DFT results

Al₆P₅As [#21] by GFN1-xTB (tight binding) -> VRH shear modulus G 36.49 GPa, polycrystalline Young's modulus (Hill) 93.20 GPa, Poisson's ratio νH in the Hill approximation 0.277, Vickers hardness predicted by an empirical model 5.511 GPa, polycrystalline longitudinal elastic wave velocity vl 6.843 km s⁻¹, transverse elastic wave velocity in the polycrystal 3.800 km s⁻¹
MgGa₂SnN₄ [#121] by PET-OMAD-S+D3(BJ) (machine-learned potential) -> VRH shear modulus G 76.25 GPa, polycrystalline Young's modulus (Hill) 197.2 GPa, c11 214.1 GPa, c12 128.7 GPa, c13 129.4 GPa, c33 226.4 GPa
Ca2La4Co3Ni [Cm] by MACE-MPA-0 (machine-learned potential) (remark: doubtful: it relaxed to a cell whose proportions differ from the given one's by over 8%) -> VRH shear modulus G 13.11 GPa, polycrystalline Young's modulus (Hill) 34.47 GPa, Γ-point frequency of the computational cell's topmost phonon branch 159.6 cm^-1, ΔE_mix vs. Cmmm CaLa₂Ni₂ and Cmmm CaLa₂Co₂ 5.335 meV/atom, Poisson's ratio νH in the Hill approximation 0.315, polycrystalline longitudinal elastic wave velocity vl 2.986 km s⁻¹
Hg₄CdS₅ [#119] by PET-OMAD-S (machine-learned potential) -> VRH shear modulus G 14.57 GPa, polycrystalline Young's modulus (Hill) 40.38 GPa, c11 84.25 GPa, c12 38.78 GPa, c13 54.13 GPa, c33 68.13 GPa
Mg2AuZn3 [R-3m] by MACE-MPA-0 (machine-learned potential) -> VRH shear modulus G 34.79 GPa, polycrystalline Young's modulus (Hill) 90.02 GPa, c11 118.6 GPa, c12 45.23 GPa, c13 50.12 GPa, c33 126.7 GPa
SrCaSn₂S₄ [#10] by PET-OMat-S (machine-learned potential) -> VRH shear modulus G 30.27 GPa, polycrystalline Young's modulus (Hill) 75.91 GPa, Γ-point frequency of the computational cell's topmost phonon branch 239.1 cm^-1, Poisson's ratio νH in the Hill approximation 0.254, polycrystalline longitudinal elastic wave velocity vl 4.804 km s⁻¹, transverse elastic wave velocity in the polycrystal 2.758 km s⁻¹
CdZnHg₂STe₃ [#38] by PET-OMat-S (machine-learned potential) -> VRH shear modulus G 14.85 GPa, polycrystalline Young's modulus (Hill) 39.48 GPa, Γ-point frequency of the computational cell's topmost phonon branch 210.7 cm^-1, ΔE_mix vs. Amm2 CdHg₃STe₃ and Amm2 CdZn₃STe₃ 3.184 meV/atom, Poisson's ratio νH in the Hill approximation 0.329, polycrystalline longitudinal elastic wave velocity vl 3.017 km s⁻¹
CsIrS₂ [#164] by PET-MAD-S 1.6 (machine-learned potential) -> VRH shear modulus G 36.49 GPa, polycrystalline Young's modulus (Hill) 93.43 GPa, c11 135.6 GPa, c12 47.63 GPa, c13 38.27 GPa, c33 120.8 GPa
A15 Nb₃Au by PET-OMAD-S (machine-learned potential) -> VRH shear modulus G 55.25 GPa, polycrystalline Young's modulus (Hill) 150.2 GPa, c11 306.8 GPa, c12 113.9 GPa, c44 37.37 GPa, Poisson's ratio νH in the Hill approximation 0.359
Zr₈Sn₃Ge [#89] by PET-OMat-S (machine-learned potential) -> VRH shear modulus G 73.37 GPa, polycrystalline Young's modulus (Hill) 179.2 GPa, c11 187.8 GPa, c12 60.93 GPa, c13 63.48 GPa, c33 214.1 GPa
MgHg₄Se₂Te₃ [#119] by PET-MAD-S 1.6 (machine-learned potential) -> VRH shear modulus G 10.97 GPa, polycrystalline Young's modulus (Hill) 30.19 GPa, c11 60.96 GPa, c12 24.18 GPa, c13 36.92 GPa, c33 48.34 GPa
ScBiO₄ [#65] by PBEsol -> VRH shear modulus G 72.24 GPa, polycrystalline Young's modulus (Hill) 188.2 GPa, Poisson's ratio νH in the Hill approximation 0.302, polycrystalline longitudinal elastic wave velocity vl 6.117 km s⁻¹, transverse elastic wave velocity in the polycrystal 3.256 km s⁻¹
Al₄BSb₅ [#160] by PET-OMAD-S (machine-learned potential) -> VRH shear modulus G 28.98 GPa, polycrystalline Young's modulus (Hill) 73.98 GPa, c11 93.42 GPa, c12 32.65 GPa, c13 32.79 GPa, c33 114.5 GPa
AuInS₂ [#166] by PBEsol -> VRH shear modulus G 14.95 GPa, polycrystalline Young's modulus (Hill) 41.71 GPa, c11 74.50 GPa, c12 36.16 GPa, c13 57.02 GPa
Zr₆InGa₂N₃ [#12] by MACE-MPA-0 (machine-learned potential) -> VRH shear modulus G 58.32 GPa, polycrystalline Young's modulus (Hill) 151.0 GPa, Poisson's ratio νH in the Hill approximation 0.295, polycrystalline longitudinal elastic wave velocity vl 5.358 km s⁻¹, transverse elastic wave velocity in the polycrystal 2.890 km s⁻¹, Debye temperature from elastic wave velocities 375.6 K
YScIn₂N₄ [#25] by PET-OMat-S+D3(BJ) (machine-learned potential) -> VRH shear modulus G 96.78 GPa, polycrystalline Young's modulus (Hill) 244.0 GPa, Poisson's ratio νH in the Hill approximation 0.261, polycrystalline longitudinal elastic wave velocity vl 6.621 km s⁻¹, transverse elastic wave velocity in the polycrystal 3.767 km s⁻¹, Debye temperature from elastic wave velocities 533.4 K
Sc₃ZrSb₂ [#115] by PET-MAD-S 1.6 (machine-learned potential) -> VRH shear modulus G 37.04 GPa, polycrystalline Young's modulus (Hill) 95.15 GPa, c11 101.3 GPa, c12 62.45 GPa, c13 44.81 GPa, c33 160.7 GPa
Ba₂N₂F [#15] by PET-MAD-S 1.6 (machine-learned potential) -> VRH shear modulus G 12.86 GPa, polycrystalline Young's modulus (Hill) 33.53 GPa, Poisson's ratio νH in the Hill approximation 0.304, polycrystalline longitudinal elastic wave velocity vl 3.024 km s⁻¹, transverse elastic wave velocity in the polycrystal 1.605 km s⁻¹, Debye temperature from elastic wave velocities 192.3 K
CaAg₂SiS₄ [#23] by PET-MAD-S 1.6+D3(BJ) (machine-learned potential) -> VRH shear modulus G 16.48 GPa, polycrystalline Young's modulus (Hill) 44.84 GPa, Poisson's ratio νH in the Hill approximation 0.360, polycrystalline longitudinal elastic wave velocity vl 4.269 km s⁻¹, transverse elastic wave velocity in the polycrystal 1.996 km s⁻¹, Debye temperature from elastic wave velocities 243.8 K
In3Ga2AsSb4 [R3m] by PET-MAD-S 1.6 (machine-learned potential) -> VRH shear modulus G 24.29 GPa, polycrystalline Young's modulus (Hill) 62.06 GPa, c11 82.29 GPa, c12 29.03 GPa, c13 25.79 GPa, c33 93.05 GPa
YWN₃ [#11] by PET-OMAD-S (machine-learned potential) -> VRH shear modulus G 44.98 GPa, polycrystalline Young's modulus (Hill) 114.8 GPa, Poisson's ratio νH in the Hill approximation 0.276, polycrystalline longitudinal elastic wave velocity vl 4.637 km s⁻¹, transverse elastic wave velocity in the polycrystal 2.578 km s⁻¹, Debye temperature from elastic wave velocities 343.2 K
RuAuZn₂ [#123] by MACE-MPA-0 (machine-learned potential) -> VRH shear modulus G 57.91 GPa, polycrystalline Young's modulus (Hill) 153.0 GPa, c11 214.9 GPa, c12 109.5 GPa, c13 123.2 GPa, c33 154.8 GPa
CsRbMg₂Cl₆ [#225] by PBEsol -> VRH shear modulus G 21.26 GPa, polycrystalline Young's modulus (Hill) 53.01 GPa, Γ-point frequency of the computational cell's topmost phonon branch 281.7 cm^-1, ΔE_mix vs. Pm3̄m RbMgCl₃ and Pm3̄m CsMgCl₃ 0.766 meV/atom, Poisson's ratio νH in the Hill approximation 0.247, polycrystalline longitudinal elastic wave velocity vl 4.459 km s⁻¹
GaAl5Sb6 [C222] by PET-OMAD-S (machine-learned potential) -> VRH shear modulus G 28.98 GPa, polycrystalline Young's modulus (Hill) 72.19 GPa, Poisson's ratio νH in the Hill approximation 0.246, Vickers hardness predicted by an empirical model 4.376 GPa, polycrystalline longitudinal elastic wave velocity vl 4.391 km s⁻¹, transverse elastic wave velocity in the polycrystal 2.550 km s⁻¹
Ge₄SnTe₅ [#71] by PBEsol -> VRH shear modulus G 38.36 GPa, polycrystalline Young's modulus (Hill) 92.83 GPa, Poisson's ratio νH in the Hill approximation 0.210, polycrystalline longitudinal elastic wave velocity vl 4.013 km s⁻¹, transverse elastic wave velocity in the polycrystal 2.431 km s⁻¹, Debye temperature from elastic wave velocities 267.3 K
Pd₂In₂Sn [#164] by PET-MAD-S 1.6 (machine-learned potential) -> VRH shear modulus G 34.49 GPa, polycrystalline Young's modulus (Hill) 90.77 GPa, c11 126.2 GPa, c12 60.84 GPa, c13 56.75 GPa, c33 137.7 GPa
TaRu2Si [P4/mmm] by PET-OMAD-S (machine-learned potential) -> VRH shear modulus G 106.6 GPa, polycrystalline Young's modulus (Hill) 281.3 GPa, c11 425.1 GPa, c12 146.2 GPa, c13 198.7 GPa, c33 403.8 GPa
NaBaHgBi [F-43m] by PET-MAD-S 1.6 (machine-learned potential) -> VRH shear modulus G 5.89 GPa, polycrystalline Young's modulus (Hill) 16.28 GPa, c11 45.75 GPa, c12 11.95 GPa, c44 2.36 GPa, Poisson's ratio νH in the Hill approximation 0.383
ScNi [#166] by PET-OMAD-S (machine-learned potential) -> VRH shear modulus G 46.70 GPa, polycrystalline Young's modulus (Hill) 122.8 GPa, c11 160.4 GPa, c12 85.93 GPa, c44 54.33 GPa, Poisson's ratio νH in the Hill approximation 0.315
SnSiO₄ [#65] by r2SCAN -> VRH shear modulus G 141.4 GPa, polycrystalline Young's modulus (Hill) 359.1 GPa, Poisson's ratio νH in the Hill approximation 0.270, polycrystalline longitudinal elastic wave velocity vl 8.715 km s⁻¹, transverse elastic wave velocity in the polycrystal 4.894 km s⁻¹
HgSn₂ZnTe₄ [#12] by PET-MAD-S 1.6 (machine-learned potential) -> VRH shear modulus G 15.28 GPa, polycrystalline Young's modulus (Hill) 41.06 GPa, Poisson's ratio νH in the Hill approximation 0.343, polycrystalline longitudinal elastic wave velocity vl 2.967 km s⁻¹, transverse elastic wave velocity in the polycrystal 1.449 km s⁻¹, Debye temperature from elastic wave velocities 157.9 K
LiCd₂AlS₄ [#121] by PET-OMat-S+D3(BJ) (machine-learned potential) -> VRH shear modulus G 19.03 GPa, polycrystalline Young's modulus (Hill) 50.94 GPa, c11 69.85 GPa, c12 41.89 GPa, c13 45.86 GPa, c33 65.33 GPa